Simulation summary

[r2SCAN] monoclinic Ag₂FeF₆(001) slab (C2/m), terminated by a half layer of Ag, with 3 F beneath: direction-averaged surface stress (tensile positive) = -0.2 N/m
[r2SCAN+rVV10 with HSE06 band edges] tetragonal KCdSb (P4/nmm), native potassium interstitial, in the growth that favours it most: E_form at the VBM (q = +1) = 0.92 eV, E_form at the VBM (q = 0) = 1.28 eV